First-principles data

| Crystal | Symmetry | Method | Mean separation ⟨d⟩ between oxygen and its 2 closest neighbors [Å] |
|---|---|---|---|
| As4SO3 | P1 | rVV10 | 1.896 |